Simulation summary

Task: estimate the r2SCAN+rVV10 result for C10H20I2Si2 [P-1].
Answer: calculated smallest direct gap 2.71 eV and calculated electronic band gap E_g with SOC included 2.65 eV